| Compound | Symmetry | Case | Theory | Remark | Result |
|---|---|---|---|---|---|
| ScRuSi | Pnma, orthorhombic | r2SCAN cell and atomic positions, with c > a > b | DFT-r2SCAN | - | ballistic conductance per area (across the (111) plane) 0.607 ×10¹⁵ S/m² |
| NiAs-type PtPb | - | r2SCAN-optimized geometry | r2SCAN+SOC | - | ballistic conductance per area (across the (0001) plane) 0.540 ×10¹⁵ S/m²; ballistic conductance per area (across the (10-10) plane) 0.787 ×10¹⁵ S/m²; ballistic conductance per area (across the (11-20) plane) 0.782 ×10¹⁵ S/m²; ballistic conductance per area (across the (10-11) plane) 0.705 ×10¹⁵ S/m² |
| Al₆Re | Cmcm, orthorhombic | - | DFT-PBEsol | not checked against measurements | ballistic conductance per area (across the (001) plane) 0.317 ×10¹⁵ S/m²; ballistic conductance per area (across the (100) plane) 0.184 ×10¹⁵ S/m²; ballistic conductance per area (across the (010) plane) 0.287 ×10¹⁵ S/m²; ballistic conductance per area (across the (110) plane) 0.241 ×10¹⁵ S/m²; ballistic conductance per area (across the (101) plane) 0.242 ×10¹⁵ S/m²; ballistic conductance per area (across the (011) plane) 0.283 ×10¹⁵ S/m² |
| ZrGa₂ | Cmmm, orthorhombic | r²SCAN meta-GGA geometry, axes labelled b, c, a from longest to shortest | LAK | - | ballistic conductance per area (across the (111) plane) 0.421 ×10¹⁵ S/m² |
| ScZn12 | I4/mmm | r2SCAN structure | DFT-r2SCAN | - | ballistic conductance per area (across the (001) plane) 0.603 ×10¹⁵ S/m²; ballistic conductance per area (across the (100) plane) 0.393 ×10¹⁵ S/m²; ballistic conductance per area (across the (110) plane) 0.412 ×10¹⁵ S/m²; ballistic conductance per area (across the (101) plane) 0.560 ×10¹⁵ S/m²; ballistic conductance per area (across the (111) plane) 0.532 ×10¹⁵ S/m² |
| LaAg₂ | Imma, orthorhombic | crystal structure from r²SCAN, cell edges a, b, c in order of increasing length | LAK | - | ballistic conductance per area (across the (111) plane) 0.512 ×10¹⁵ S/m² |
| La₄C₂Cl₅ | Immm, orthorhombic | crystal structure from r²SCAN, cell edges a, b, c in order of increasing length | DFT-r2SCAN | without dispersion, so weakly bound layers or chains may lie too far apart | ballistic conductance per area (across the (001) plane) 0.0105 ×10¹⁵ S/m²; ballistic conductance per area (across the (100) plane) 0.213 ×10¹⁵ S/m²; ballistic conductance per area (across the (010) plane) 0.0631 ×10¹⁵ S/m²; ballistic conductance per area (across the (110) plane) 0.191 ×10¹⁵ S/m²; ballistic conductance per area (across the (101) plane) 0.208 ×10¹⁵ S/m²; ballistic conductance per area (across the (011) plane) 0.0576 ×10¹⁵ S/m² |
| Lu3Ni2Ge3 | Cmcm | r2SCAN structure, axes a < b < c | DFT-PBEsol | - | ballistic conductance per area (across the (111) plane) 0.310 ×10¹⁵ S/m² |
| Nb₅Pt₃O | P6₃/mcm, hexagonal | r2SCAN-optimized geometry | LAK | - | ballistic conductance per area (across the (0001) plane) 0.504 ×10¹⁵ S/m²; ballistic conductance per area (across the (10-10) plane) 0.323 ×10¹⁵ S/m²; ballistic conductance per area (across the (11-20) plane) 0.325 ×10¹⁵ S/m²; ballistic conductance per area (across the (10-11) plane) 0.463 ×10¹⁵ S/m² |
| Au₂TiAl | Fm3̄m, cubic | - | DFT-HSE06 | not checked against measurements; the lattice has imaginary phonons at 295 K in one or more functionals; this method has a lower state, which isn't used | ballistic conductance per area (across the (001) plane) 0.527 ×10¹⁵ S/m²; ballistic conductance per area (across the (110) plane) 0.547 ×10¹⁵ S/m²; ballistic conductance per area (across the (111) plane) 0.590 ×10¹⁵ S/m²; ballistic conductance per area (mean over all planes) 0.558 ×10¹⁵ S/m² |
| Al5W | P6322 | - | DFT-PBEsol | not checked against measurements | ballistic conductance per area (across the (0001) plane) 0.276 ×10¹⁵ S/m²; ballistic conductance per area (across the (10-10) plane) 0.320 ×10¹⁵ S/m²; ballistic conductance per area (across the (11-20) plane) 0.326 ×10¹⁵ S/m²; ballistic conductance per area (across the (10-11) plane) 0.307 ×10¹⁵ S/m²; ballistic conductance per area (mean over all planes) 0.304 ×10¹⁵ S/m² |
| Li₂AgIn | F4̄3m, cubic | r2SCAN-optimized geometry | DFT-HSE06 | - | ballistic conductance per area (across the (001) plane) 0.778 ×10¹⁵ S/m²; ballistic conductance per area (across the (110) plane) 0.756 ×10¹⁵ S/m²; ballistic conductance per area (across the (111) plane) 0.780 ×10¹⁵ S/m² |
| NiPdAs | P6̄2m, hexagonal | r2SCAN-optimized geometry | r2SCAN+SOC | - | ballistic conductance per area (across the (0001) plane) 0.609 ×10¹⁵ S/m²; ballistic conductance per area (across the (10-10) plane) 0.558 ×10¹⁵ S/m²; ballistic conductance per area (across the (11-20) plane) 0.577 ×10¹⁵ S/m²; ballistic conductance per area (across the (10-11) plane) 0.585 ×10¹⁵ S/m² |
| ScNiGa₂ | Cmcm, orthorhombic | r²SCAN meta-GGA geometry, axes labelled b, c, a from longest to shortest | DFT-HSE06 | - | ballistic conductance per area (across the (111) plane) 0.544 ×10¹⁵ S/m² |
| IrCuAl₂ | Cmme, orthorhombic | r²SCAN meta-GGA geometry, axes labelled b, c, a from longest to shortest | DFT-HSE06 | - | ballistic conductance per area (across the (001) plane) 0.0459 ×10¹⁵ S/m²; ballistic conductance per area (across the (100) plane) 0.0903 ×10¹⁵ S/m²; ballistic conductance per area (across the (010) plane) 0.0750 ×10¹⁵ S/m²; ballistic conductance per area (across the (110) plane) 0.0910 ×10¹⁵ S/m²; ballistic conductance per area (across the (101) plane) 0.0834 ×10¹⁵ S/m²; ballistic conductance per area (across the (011) plane) 0.0589 ×10¹⁵ S/m² |
| Ta3Al2C | P4132 | r2SCAN structure | DFT-r2SCAN | - | ballistic conductance per area (across the (001) plane) 0.227 ×10¹⁵ S/m²; ballistic conductance per area (across the (110) plane) 0.218 ×10¹⁵ S/m²; ballistic conductance per area (across the (111) plane) 0.218 ×10¹⁵ S/m² |
| LuPd₂Ge | Pnma, orthorhombic | r2SCAN-optimized geometry, lattice parameters a > b > c | DFT-PBEsol | - | ballistic conductance per area (across the (111) plane) 0.230 ×10¹⁵ S/m² |
| SrNi₂P₂ | I4/mmm, tetragonal | r2SCAN-optimized geometry | r2SCAN+SOC | - | ballistic conductance per area (across the (001) plane) 0.376 ×10¹⁵ S/m²; ballistic conductance per area (across the (100) plane) 0.813 ×10¹⁵ S/m²; ballistic conductance per area (across the (110) plane) 0.802 ×10¹⁵ S/m²; ballistic conductance per area (across the (101) plane) 0.784 ×10¹⁵ S/m²; ballistic conductance per area (across the (111) plane) 0.787 ×10¹⁵ S/m² |
| PtSbSe | P2₁3, cubic | r2SCAN-optimized geometry | LAK | - | ballistic conductance per area (across the (001) plane) 0.341 ×10¹⁵ S/m²; ballistic conductance per area (across the (110) plane) 0.323 ×10¹⁵ S/m²; ballistic conductance per area (across the (111) plane) 0.328 ×10¹⁵ S/m² |
| ZrIr | Cmcm, orthorhombic | - | DFT-HSE06 | not checked against measurements | ballistic conductance per area (across the (001) plane) 0.328 ×10¹⁵ S/m²; ballistic conductance per area (across the (100) plane) 0.588 ×10¹⁵ S/m²; ballistic conductance per area (across the (010) plane) 0.175 ×10¹⁵ S/m²; ballistic conductance per area (across the (110) plane) 0.581 ×10¹⁵ S/m²; ballistic conductance per area (across the (101) plane) 0.525 ×10¹⁵ S/m²; ballistic conductance per area (across the (011) plane) 0.322 ×10¹⁵ S/m² |
| TiReSi | P6̄2m, hexagonal | r2SCAN-optimized geometry | DFT-HSE06 | - | ballistic conductance per area (across the (0001) plane) 0.283 ×10¹⁵ S/m²; ballistic conductance per area (across the (10-10) plane) 0.138 ×10¹⁵ S/m²; ballistic conductance per area (across the (11-20) plane) 0.144 ×10¹⁵ S/m²; ballistic conductance per area (across the (10-11) plane) 0.265 ×10¹⁵ S/m² |
| KHg2 | Imma | r2SCAN structure, axes a < b < c | DFT-HSE06 | - | ballistic conductance per area (across the (111) plane) 0.422 ×10¹⁵ S/m² |
| CrB-type VB | Cmcm, orthorhombic | - | DFT-r2SCAN | not checked against measurements | ballistic conductance per area (across the (001) plane) 0.608 ×10¹⁵ S/m²; ballistic conductance per area (across the (100) plane) 0.473 ×10¹⁵ S/m²; ballistic conductance per area (across the (010) plane) 0.600 ×10¹⁵ S/m²; ballistic conductance per area (across the (110) plane) 0.491 ×10¹⁵ S/m²; ballistic conductance per area (across the (101) plane) 0.537 ×10¹⁵ S/m²; ballistic conductance per area (across the (011) plane) 0.608 ×10¹⁵ S/m² |
| CsCl-type YCu | - | r2SCAN-optimized geometry | DFT-PBEsol | - | ballistic conductance per area (across the (001) plane) 0.597 ×10¹⁵ S/m²; ballistic conductance per area (across the (110) plane) 0.656 ×10¹⁵ S/m²; ballistic conductance per area (across the (111) plane) 0.687 ×10¹⁵ S/m² |